Calculations on interstitial N (1.4 Å outside the electrode's outer plane; nearest its centre are N at 0.0 Å, Ti at 2.1 Å and Hf at 2.1 Å) in a stack of monoclinic HfO2(001) between TiN(111) electrodes with PBEsol on r²SCAN geometries (remark: atoms' shifts narrowly missed their lab check; one small model of the interface) yield a defect-induced initial-state N 1s core-level shift for one atom 3.1 Å from the defect center of 0.05 eV, a defect-induced initial-state O 1s core-level shift for one atom 3.1 Å from the defect center of 0.08 eV, a defect-induced initial-state N 1s core-level shift for one atom 3.3 Å from the defect center of 0.02 eV and a defect-induced initial-state O 1s core-level shift for one atom 3.4 Å from the defect center of -0.11 eV.
With PBEsol on HSE06 geometries, we obtain for interstitial H (charge +1; 4.2 Å into the amorphous Si3N4 from the interface; nearest its centre are H at 0.0 Å, N at 1.0 Å and N at 2.1 Å) in a stack of Si3N4/Si(001) (remark: atoms' shifts narrowly missed their lab check; one small model of the interface) a defect-induced initial-state N 1s core-level shift for one atom 3.2 Å from the defect center of 0.28 eV, a defect-induced initial-state Si 2p core-level shift for one atom 3.4 Å from the defect center of 0.76 eV and a defect-induced initial-state N 1s core-level shift for one atom 3.4 Å from the defect center of 0.76 eV.
Calculations on interstitial F (2.4 Å into the electrode from the electrode's outer plane; nearest its centre are F at 0.0 Å, Ti at 2.1 Å and Ti at 2.2 Å) in a stack of monoclinic ZrO2(010) between TiN(001) electrodes with 5.5 more O per nm² with PBEsol on r²SCAN geometries (remark: atoms' shifts narrowly missed their lab check; one small model of the interface; includes a wider rearrangement of the stack; atoms move off their sites) yield a defect-induced initial-state N 1s binding-energy shift averaged over 2 atoms 2.8 Å from the defect center (lower-valued of 2 site types at that distance) of -0.02 eV, a defect-induced initial-state N 1s binding-energy shift for one atom 2.8 Å from the defect center (higher-valued of 2 site types at that distance) of 0.31 eV, an initial-state N 1s BE shift due to the defect for the atom with the lower of 2 distinct values 2.9 Å from its center of -0.09 eV, a defect-induced initial-state N 1s binding-energy shift averaged over 2 atoms 2.9 Å from the defect center (higher-valued of 2 site types at that distance) of 0.05 eV, an initial-state N 1s BE shift due to the defect for the atom with the lower of 2 distinct values 3.0 Å from its center of -0.11 eV and a defect-induced initial-state N 1s binding-energy shift for one atom 3.0 Å from the defect center (higher-valued of 2 site types at that distance) of 0.02 eV.
Calculations on a Ga vacancy (charge -3; 6.1 Å into the GaN from the interface at the Ga face (0001) of GaN; nearest its centre are N at 2.1 Å, N at 2.1 Å and N at 2.1 Å) in a stack of Al2O3-on-GaN heterostructure with (0001) substrate orientation with PBEsol on HSE06 geometries (remark: atoms' shifts narrowly missed their lab check; one small model of the interface; the glass has partly ordered) yield a mean initial-state N 1s core-electron binding energy shift (ΔCEBE) induced by the defect on 3 atoms lying 2.1 Å from its centre of -2.29 eV, a defect-induced initial-state N 1s core-level shift for one atom 2.5 Å from the defect center of -1.65 eV, a defect-induced initial-state Ga 2p binding-energy shift averaged over 6 atoms 3.1 Å from the defect center (lower-valued of 2 site types at that distance) of -1.23 eV, a defect-induced initial-state Ga 2p binding-energy shift averaged over 2 atoms 3.1 Å from the defect center (higher-valued of 2 site types at that distance) of -0.93 eV, a defect-induced initial-state Ga 2p binding-energy shift averaged over 3 atoms 3.2 Å from the defect center (lower-valued of 2 site types at that distance) of -1.23 eV and a defect-induced initial-state Ga 2p binding-energy shift for one atom 3.2 Å from the defect center (higher-valued of 2 site types at that distance) of -0.97 eV.